- a-InGaZnO (In:Ga:Zn = 3:2:1), O atom (bonded to 2 In and 2 Ga; 3.52 Å from the defect) at interstitial H (charge -1; as a hydroxyl; nearest metals Ga at 2.6 Å, In at 2.7 Å, In at 2.8 Å, In at 3.0 Å and In at 3.4 Å): r²SCAN (remark: not checked against measurements; a learned potential made the glass; it may ionize in a larger cell; metals trap two of the electrons, and in HSE06 such forms are almost never as stable as charge +1; without the cell's charged background, about 0.2 eV higher per unit of positive charge; with the core hole its sign may differ) initial-state O 1s binding-energy shift (relative to its element's mean in the defect-free film) -0.13 eV, initial-state O 1s binding-energy shift (relative to the same atom without the defect) 0.02 eV
- amorphous oxide of Ga and Zn in the atomic ratio 1:2, O atom (bonded to 1 Ga and 3 Zn; 3.84 Å from the defect) at interstitial H (charge +1; as a hydroxyl; nearest metals Ga at 2.2 Å, Ga at 2.4 Å, Zn at 2.5 Å, Zn at 2.7 Å and Zn at 2.9 Å): r²SCAN (remark: not checked against measurements; a learned potential made the glass; without the cell's charged background, about 0.2 eV higher per unit of positive charge; with the core hole its sign may differ) initial-state O 1s binding-energy shift (relative to its element's mean in the defect-free film) -0.05 eV, initial-state O 1s binding-energy shift (relative to the same atom without the defect) 0.18 eV
- amorphous oxide of Ga and Zn in the atomic ratio 2:1, O atom (bonded to 2 Ga and 2 Zn; to 1 Ga and 2 Zn without the defect; 3.80 Å from the defect) at an O vacancy with one H 2.5 Å away (charge -1; as H on metal; the missing O was bonded to 2 Ga and 2 Zn; the metals nearest to the vacant site are Zn at 1.6 Å, Ga at 2.1 Å, Ga at 2.2 Å, Zn at 2.4 Å and Ga at 3.6 Å): r²SCAN (remark: not checked against measurements; a learned potential made the glass; metals trap two of the electrons; without the cell's charged background, about 0.2 eV higher per unit of positive charge; with the core hole its sign may differ) initial-state O 1s binding-energy shift (relative to its element's mean in the defect-free film) -0.40 eV, initial-state O 1s binding-energy shift (relative to the same atom without the defect) 0.71 eV
- a-InGaZnO (In:Ga:Zn = 10:1:1), O vacancy holding two H (charge 0): r²SCAN (remark: not checked against measurements; a learned potential made the glass; with the core hole its sign may differ; some sites include a lasting rearrangement of the glass) initial-state O 1s binding-energy shift (averaged over the O within 4 Å of the defect, relative to the same atoms without it, mean over 7 sites) -0.04 eV, initial-state O 1s binding-energy shift (averaged over the O within 4 Å of the defect, relative to the same atoms without it, lowest of 7 sites) -0.21 eV, initial-state O 1s binding-energy shift (averaged over the O within 4 Å of the defect, relative to the same atoms without it, highest of 7 sites) 0.02 eV, scatter (1σ) of the initial-state O 1s binding-energy shift (among 7 sites, each averaged over the O within 4 Å of the defect, relative to the same atoms without it) 0.09 eV
- a-InGaZnO (In:Ga:Zn = 4:1:1), O atom (bonded to 4 In; 2.75 Å from the defect) at an O vacancy (charge 0; the missing O was bonded to 4 In; nearest metals In at 1.6 Å, In at 1.9 Å, In at 2.0 Å, In at 2.7 Å and In at 3.6 Å): r²SCAN (remark: not checked against measurements; a learned potential made the glass; with the core hole its sign may differ) initial-state O 1s binding-energy shift (relative to its element's mean in the defect-free film) 0.21 eV, initial-state O 1s binding-energy shift (relative to the same atom without the defect) 0.02 eV
- amorphous oxide of In and Zn in the atomic ratio 2:1, O atom (bonded to 4 In; 3.48 Å from the defect) at an O vacancy holding one H (charge +1; as H on metal; the missing O was bonded to 2 In and 2 Zn; nearest metals Zn at 1.8 Å, Zn at 2.0 Å, In at 2.1 Å, In at 3.0 Å and In at 3.7 Å): r²SCAN (remark: not checked against measurements; a learned potential made the glass; includes a lasting rearrangement of the glass; without the cell's charged background, about 0.2 eV higher per unit of positive charge; with the core hole its sign may differ) initial-state O 1s binding-energy shift (relative to its element's mean in the defect-free film) 0.39 eV, initial-state O 1s binding-energy shift (relative to the same atom without the defect) 0.03 eV
- amorphous In-Ga-Zn oxide (In:Ga:Zn = 5:1:6), O atom (neighbours Zn at 1.89 Å (which has 4 O), Ga at 1.95 Å (5 O), In at 2.14 Å (5 O); 2.35 Å from the defect) at interstitial H (charge -1; as H on metal; nearest metals Zn at 1.6 Å, In at 2.0 Å, Zn at 2.4 Å, Zn at 2.6 Å and Zn at 3.2 Å): r²SCAN (remark: not checked against measurements; a learned potential made the glass; usually not the lowest form at this charge; includes a lasting rearrangement of the glass; without the cell's charged background, about 0.2 eV higher per unit of positive charge; with the core hole its sign may differ) initial-state O 1s binding-energy shift (relative to its element's mean in the defect-free film) -0.73 eV, initial-state O 1s binding-energy shift (relative to the same atom without the defect) -1.16 eV
- a-InGaZnO (In:Ga:Zn = 2:3:1), O atom (bonded to 2 In and 1 Ga; 3.10 Å from the defect) at an O vacancy holding one H (charge +1; as H on metal; the missing O was bonded to 2 In and 2 Ga; nearest metals Ga at 1.9 Å, In at 2.3 Å, Ga at 2.5 Å, In at 2.8 Å and Ga at 3.6 Å): r²SCAN (remark: not checked against measurements; a learned potential made the glass; without the cell's charged background, about 0.2 eV higher per unit of positive charge; with the core hole its sign may differ) initial-state O 1s binding-energy shift (relative to its element's mean in the defect-free film) -0.38 eV, initial-state O 1s binding-energy shift (relative to the same atom without the defect) 0.13 eV
- amorphous In-Ga-Zn oxide (In:Ga:Zn = 1:2:1), O atom (bonded to 1 Ga and 2 Zn; 3.53 Å from the defect) at interstitial H (charge +1; as a hydroxyl; nearest metals Ga at 2.3 Å, Ga at 2.6 Å, In at 2.7 Å, Ga at 2.8 Å and In at 3.0 Å): r²SCAN (remark: not checked against measurements; a learned potential made the glass; without the cell's charged background, about 0.2 eV higher per unit of positive charge; with the core hole its sign may differ) initial-state O 1s binding-energy shift (relative to its element's mean in the defect-free film) -0.15 eV, initial-state O 1s binding-energy shift (relative to the same atom without the defect) 0.09 eV
- amorphous In-Ga oxide (In:Ga = 1:2), O atom (bonded to 1 In and 2 Ga; to 2 In and 1 Ga without the defect; 1.58 Å from the defect) at an O vacancy (charge +2; the missing O was bonded to 1 In and 3 Ga; nearest metals Ga at 1.8 Å, Ga at 2.3 Å, In at 2.8 Å, Ga at 3.2 Å and Ga at 3.5 Å): r²SCAN (remark: not checked against measurements; a learned potential made the glass; without the cell's charged background, about 0.2 eV higher per unit of positive charge; with the core hole its sign may differ) initial-state O 1s binding-energy shift (relative to its element's mean in the defect-free film) 0.26 eV, initial-state O 1s binding-energy shift (relative to the same atom without the defect) 0.28 eV
- amorphous In-Ga-Zn oxide (In:Ga:Zn = 1:3:6), O atom (bonded to 4 Zn; 2.91 Å from the defect) at an O vacancy holding two H (charge 0; as two H on metals; the missing O was bonded to 1 Ga and 3 Zn; nearest metals Ga at 1.6 Å, Zn at 2.1 Å, Zn at 2.2 Å, Zn at 2.7 Å and Zn at 3.4 Å): r²SCAN (remark: not checked against measurements; a learned potential made the glass; with the core hole its sign may differ) initial-state O 1s binding-energy shift (relative to its element's mean in the defect-free film) -0.38 eV, initial-state O 1s binding-energy shift (relative to the same atom without the defect) 0.00 eV
- a-InGaZnO (In:Ga:Zn = 3:1:2), O atom (bonded to 4 In; 2.55 Å from the defect) at an O vacancy (charge +2; the missing O was bonded to 2 In, 1 Ga and 1 Zn; nearest metals In at 1.9 Å, Ga at 2.0 Å, In at 2.6 Å, In at 2.9 Å and Zn at 3.2 Å): r²SCAN (remark: not checked against measurements; a learned potential made the glass; includes a lasting rearrangement of the glass; without the cell's charged background, about 0.2 eV higher per unit of positive charge; with the core hole its sign may differ) initial-state O 1s binding-energy shift (relative to its element's mean in the defect-free film) -0.21 eV, initial-state O 1s binding-energy shift (relative to the same atom without the defect) 0.01 eV
- amorphous oxide of Ga and Zn in the atomic ratio 5:1, O atom (neighbours Ga at 1.83 Å (which has 4 O), Ga at 1.93 Å (5 O), Ga at 1.94 Å (5 O)), defect-free, quenched sample 8: r²SCAN (remark: not checked against measurements; a learned potential made the glass) initial-state O 1s binding-energy shift (relative to its element's mean in the defect-free film) -0.37 eV
- a-InGaZnO (In:Ga:Zn = 2:1:1), O atom (bonded to 1 In, 1 Ga and 1 Zn; to 1 In, 1 Ga and 2 Zn without the defect; 2.92 Å from the defect) at an O vacancy (charge +2; the missing O was bonded to 1 In, 2 Ga and 1 Zn; nearest metals Ga at 2.1 Å, Ga at 2.3 Å, In at 2.7 Å, Ga at 3.0 Å and Zn at 3.0 Å): r²SCAN (remark: not checked against measurements; a learned potential made the glass; includes a lasting rearrangement of the glass; without the cell's charged background, about 0.2 eV higher per unit of positive charge; with the core hole its sign may differ) initial-state O 1s binding-energy shift (relative to its element's mean in the defect-free film) 0.35 eV, initial-state O 1s binding-energy shift (relative to the same atom without the defect) 0.05 eV
- amorphous oxide of In and Zn in the atomic ratio 5:1, O atom (bonded to 2 In and 2 Zn; 3.02 Å from the defect) at interstitial H (charge -1; as H on metal; nearest metals In at 1.8 Å, In at 1.9 Å, In at 2.1 Å, Zn at 3.1 Å and In at 3.4 Å): r²SCAN (remark: not checked against measurements; a learned potential made the glass; the structure isn't a minimum in HSE06; usually not the lowest form at this charge; without the cell's charged background, about 0.2 eV higher per unit of positive charge; with the core hole its sign may differ) initial-state O 1s binding-energy shift (relative to its element's mean in the defect-free film) 0.11 eV, initial-state O 1s binding-energy shift (relative to the same atom without the defect) 0.18 eV
- amorphous oxide of In and Ga in the atomic ratio 2:1, O atom (bonded to 2 In and 1 Ga; to 3 In and 1 Ga without the defect; 2.70 Å from the defect) at an O vacancy (charge +2; the missing O was bonded to 1 In and 2 Ga; nearest metals Ga at 2.1 Å, Ga at 2.2 Å, In at 2.3 Å, Ga at 3.2 Å and In at 3.5 Å): r²SCAN (remark: not checked against measurements; a learned potential made the glass; without the cell's charged background, about 0.2 eV higher per unit of positive charge; with the core hole its sign may differ) initial-state O 1s binding-energy shift (relative to its element's mean in the defect-free film) 0.19 eV, initial-state O 1s binding-energy shift (relative to the same atom without the defect) 0.29 eV
- Ga2O3 in the amorphous phase, O atom (bonded to 3 Ga; 3.65 Å from the defect) at an O vacancy (charge 0; the missing O was bonded to 3 Ga; nearest metals Ga at 2.1 Å, Ga at 2.1 Å, Ga at 2.3 Å, Ga at 3.0 Å and Ga at 3.2 Å): r²SCAN (remark: not checked against measurements; a learned potential made the glass; with the core hole its sign may differ) initial-state O 1s binding-energy shift (relative to its element's mean in the defect-free film) 0.24 eV, initial-state O 1s binding-energy shift (relative to the same atom without the defect) 0.21 eV
- amorphous oxide of In and Zn in the atomic ratio 1:1, O atom (neighbours Zn at 1.91 Å (which has 4 O), Zn at 1.99 Å (4 O), In at 2.09 Å (5 O), Zn at 2.13 Å (6 O); 3.18 Å from the defect) at an O vacancy holding one H (charge +1; as H on metal; the missing O was bonded to 1 In and 3 Zn; nearest metals Zn at 2.0 Å, In at 2.2 Å, Zn at 2.3 Å, In at 3.0 Å and Zn at 3.1 Å): r²SCAN (remark: not checked against measurements; a learned potential made the glass; includes a lasting rearrangement of the glass; without the cell's charged background, about 0.2 eV higher per unit of positive charge; with the core hole its sign may differ) initial-state O 1s binding-energy shift (relative to its element's mean in the defect-free film) 0.00 eV, initial-state O 1s binding-energy shift (relative to the same atom without the defect) 0.29 eV
- amorphous oxide of Ga and Zn in the atomic ratio 1:1, O atom (of a hydroxyl; neighbours Ga at 1.95 Å (which has 5 O), Zn at 2.07 Å (5 O); H at 0.976 Å; 0.98 Å from the defect) at an O vacancy holding two H (charge +2; as one H on metal and a hydroxyl; the missing O was bonded to 2 Ga and 1 Zn; nearest metals Ga at 1.5 Å, Zn at 2.4 Å, Ga at 2.5 Å, Zn at 3.1 Å and Zn at 3.3 Å): r²SCAN (remark: not checked against measurements; a learned potential made the glass; without the cell's charged background, about 0.2 eV higher per unit of positive charge; with the core hole its sign may differ) initial-state O 1s binding-energy shift (relative to its element's mean in the defect-free film) 0.52 eV, initial-state O 1s binding-energy shift (relative to the same atom without the defect) 1.21 eV
- InGaZnO4 in the amorphous phase, O atom (bonded to 1 Ga and 3 Zn; 2.78 Å from the defect) at an O vacancy with one H 3.4 Å away (charge -1; as H on metal; the missing O was bonded to 3 In and 1 Ga; the metals nearest to the vacant site are Ga at 1.5 Å, Zn at 1.9 Å, Ga at 2.2 Å, Zn at 3.2 Å and Ga at 3.3 Å): r²SCAN (remark: not checked against measurements; a learned potential made the glass; metals trap two of the electrons, and in HSE06 such forms are almost never as stable as charge +1; without the cell's charged background, about 0.2 eV higher per unit of positive charge; with the core hole its sign may differ) initial-state O 1s binding-energy shift (relative to its element's mean in the defect-free film) 0.00 eV, initial-state O 1s binding-energy shift (relative to the same atom without the defect) -0.45 eV
- a-InGaZnO (In:Ga:Zn = 1:4:1), O atom (bonded to 3 Ga; 3.56 Å from the defect) at interstitial H (charge +1; as a hydroxyl; nearest metals Ga at 2.3 Å, Zn at 2.3 Å, Ga at 2.4 Å, Ga at 2.5 Å and In at 2.8 Å): r²SCAN (remark: not checked against measurements; a learned potential made the glass; without the cell's charged background, about 0.2 eV higher per unit of positive charge; with the core hole its sign may differ) initial-state O 1s binding-energy shift (relative to its element's mean in the defect-free film) 0.77 eV, initial-state O 1s binding-energy shift (relative to the same atom without the defect) 0.23 eV
- amorphous oxide of Ga and Zn in the atomic ratio 1:5, O atom (bonded to 4 Zn; 1.51 Å from the defect) at an O vacancy holding one H (charge +1; as H on metal; the missing O was bonded to 1 Ga and 3 Zn; nearest metals Zn at 1.9 Å, Ga at 2.0 Å, Zn at 2.0 Å, Zn at 2.4 Å and Zn at 3.1 Å): r²SCAN (remark: not checked against measurements; a learned potential made the glass; without the cell's charged background, about 0.2 eV higher per unit of positive charge; with the core hole its sign may differ) initial-state O 1s binding-energy shift (relative to its element's mean in the defect-free film) -0.03 eV, initial-state O 1s binding-energy shift (relative to the same atom without the defect) 0.36 eV
- amorphous oxide of In and Ga in the atomic ratio 1:1, O atom (bonded to 1 In and 3 Ga; 3.97 Å from the defect) at an O vacancy holding two H (charge +2; as one H on metal and a hydroxyl; the missing O was bonded to 2 In and 1 Ga; nearest metals Ga at 1.8 Å, In at 2.3 Å, In at 2.9 Å, In at 3.7 Å and Ga at 3.7 Å): r²SCAN (remark: not checked against measurements; a learned potential made the glass; without the cell's charged background, about 0.2 eV higher per unit of positive charge; with the core hole its sign may differ) initial-state O 1s binding-energy shift (relative to its element's mean in the defect-free film) 0.04 eV, initial-state O 1s binding-energy shift (relative to the same atom without the defect) 0.23 eV
- a-InGaZnO (In:Ga:Zn = 2:1:3), O atom (bonded to 2 In and 2 Ga; 3.21 Å from the defect) at an O vacancy (charge 0; the missing O was bonded to 1 In and 3 Zn; nearest metals In at 1.4 Å, Zn at 1.9 Å, Zn at 2.0 Å, Zn at 2.2 Å and Zn at 3.2 Å): r²SCAN (remark: not checked against measurements; a learned potential made the glass; with the core hole its sign may differ) initial-state O 1s binding-energy shift (relative to its element's mean in the defect-free film) 0.60 eV, initial-state O 1s binding-energy shift (relative to the same atom without the defect) -0.06 eV